DFT results

1. tristrontium tungstate in I41/a, #88, temperature: 300: Boltzmann equation in r2SCAN+U mean fractional phonon linewidth ⟨Γ/ω⟩ at T = 300 K from r²SCAN+U 8.2 %
2. Fe5AlS8 in F-43m, #216: DFT (PBEsol) E_f -0.60 eV atom⁻¹
3. Rb3Ag in P21/m, (001) surface: DFT (r2SCAN) surface energy γ 0.10 J/m2
4. thulia in R-3c, #167: hybrid DFT (HSE06) (remark: 4f levels left out) calculated band gap 6.10 eV; vs expt.: Tm2O3 (Ia-3): band gap 5.4 eV